Computed values

With PBE+D3(BJ), we obtain for SnHgSeTe (Pmm2, #25) (+4.5% strain applied along the [010] axis) a volume of 28.0 Å3/atom.

Calculations on MoNbS2Se2 (P-6m2) with PBE+D3(BJ) yield a volume of 19.1 Å3/atom.

With DFT (PBEsol), we obtain for the Zr-Nb-Ni compound ZrNbNi2 (Pm, #6) an E_f of -0.28 eV per atom.

With DFT (LDA), we obtain for Ge2SiN4 (Pm, #6) (remark: doubtful: it includes the strain energy of another functional's geometry) an E_f of -0.76 eV per atom.

With DFT (PBE), we obtain for the hafnium titanium niobium nitride Hf3Ti2NbN6 (Amm2, #38) (applied [001]–[010] shear of +2.25%) an avg. NN distance r_NN of 2.186 angstrom, a smallest first-neighbour distance of nitrogen of 2.166 angstrom and a first-shell N bond distance (max.) of 2.269 angstrom.

With GLLB-SC, we obtain for the barium strontium magnesium arsenide BaSrMg4As4 (P-3m1, #164) a computed direct band gap of 2.797 eV.

With PBE+D3(BJ), we obtain for cubic lithium bismuthide (Fm-3m, #225) (-2.25% strain applied along the [111] axis) (remark: doubtful: the gap is so narrow that the bands may be inverted) a harmonic mean of the directional hole effective masses of 0.181 m_0.

With PET-MAD-S 1.6 (machine-learned potential), we obtain for the tantalum molybdenum nitride TaMoN2 (C2/m, #12) (-2.4% strain applied along the [010] axis) a strain energy E_s of 7.401 meV per atom and a uniaxial stress σ (positive in tension) of -9.602 GPa.